DFT results

* a free-standing (110) film of 4 cation layers cut from monoclinic (P21/c) ZrO2, bare: HSE06 on r²SCAN+rVV10 geometries (remark: not checked against measurements; the k-mesh can miss a band edge) mean electron affinity χ of the two faces, referenced to the bulk conduction band minimum 1.60 eV
* unsupported 8-cation-layer (011) slab cleaved from ferroelectric o-HfO2 (Pca21), polarization along c, per 37 Å² cell: 1 H2O on each side, 1 H⁺ removed from the positive side and added to the negative side: one-shot HSE06 on r²SCAN+rVV10 orbitals and geometries (remark: not checked against measurements; sensitive to the arrangement of H; the k-mesh can miss a band edge) E_vac − E_CBM(bulk) at the positive polar face 1.97 eV, electron affinity χ of the negatively poled surface, referenced to the bulk conduction band minimum 1.63 eV
* free-standing Hf0.5Zr0.5O2 slab (parent phase: monoclinic P21/c, orientation: (001), cation layers: 6), Hf and Zr on alternate atomic planes, top and bottom surfaces each with 1 O exchanged for 1 NH per 27 Å² cell: r²SCAN+rVV10 (remark: not checked against measurements; sensitive to the arrangement of H; the k-mesh can miss a band edge) electron affinity (EA) from the bulk conduction band minimum, higher-vacuum-level face 2.42 eV, electron affinity E_vac − EC (bulk EC, lower of the two faces' vacuum levels) 2.30 eV